{"formula": "HgTeSe₂", "sg": "No. 12", "case": "neutral mercury antisite on the tellurium site (Hg_Te), 36-atom simulation cell, with respect to the elemental phases", "xc": "r²SCAN+D3(BJ)", "defect formation energy [eV]": -0.19}
{"formula": "MgZn₃O₄", "sg": "No. 139", "case": "neutral missing zinc atom (V_Zn) (site 1 of 2), 40-atom simulation cell, with respect to the elemental phases", "xc": "MACE-MPA-0 (machine-learned potential)", "defect formation energy [eV]": 2.32}
{"formula": "LaPtAlO₆", "sg": "No. 149", "case": "neutral missing oxygen atom (V_O), 27-atom simulation cell, with respect to the elemental phases", "xc": "r²SCAN", "defect formation energy [eV]": 1.15}
{"formula": "Ca₂ScPt₄Si₃", "sg": "No. 21", "case": "neutral silicon antisite on the platinum site (Si_Pt) (site 2 of 3), 30-atom simulation cell, with respect to the elemental phases", "xc": "HSE06", "remark": "doubtful: it includes the strain energy of another functional's geometry", "defect formation energy [eV]": 1.81}
{"formula": "KNa₂Cu₃P₂", "sg": "No. 166", "case": "neutral hydrogen interstitial (Hᵢ), 32-atom simulation cell, with respect to the elemental phases", "xc": "LDA", "remark": "doubtful: it includes the strain energy of another functional's geometry", "defect formation energy [eV]": 0.44}
{"formula": "TlCdSb", "sg": "No. 62", "case": "neutral native cadmium interstitial (Cdᵢ), 24-atom simulation cell, with respect to the elemental phases", "xc": "PBEsol", "defect formation energy [eV]": 1.08}
{"formula": "NbMoPt₁₄", "sg": "No. 123", "case": "neutral missing platinum atom (V_Pt) (site 3 of 5), 32-atom simulation cell, with respect to the elemental phases", "xc": "PBEsol", "defect formation energy [eV]": 2.10}
{"formula": "KPbIrH₆", "sg": "No. 156", "case": "neutral missing potassium atom (V_K), 72-atom simulation cell, with respect to the elemental phases", "xc": "PBEsol", "defect formation energy [eV]": 2.66}
{"formula": "SrLaCuSe₃", "sg": "No. 2", "case": "neutral missing copper atom (V_Cu), 36-atom simulation cell, with respect to the elemental phases", "xc": "r²SCAN", "defect formation energy [eV]": 0.64}
{"formula": "K₂TlSbCl₆", "sg": "No. 146", "case": "neutral missing chlorine atom (V_Cl) (site 1 of 2), 30-atom simulation cell, with respect to the elemental phases", "xc": "PBEsol", "defect formation energy [eV]": 2.83}
{"formula": "Zn₂SeTe", "sg": "No. 8", "case": "neutral lithium interstitial (Liᵢ), 36-atom simulation cell, with respect to the elemental phases", "xc": "vdW-DF3-opt1", "remark": "doubtful: it includes the strain energy of another functional's geometry", "defect formation energy [eV]": 0.06}
{"formula": "HfAu6In", "sg": "C2/m", "case": "neutral Au vacancy (next to 8 Au, 1 Hf and 3 In), 32-atom cell, from the pure elements", "xc": "r²SCAN", "defect formation energy [eV]": 0.25}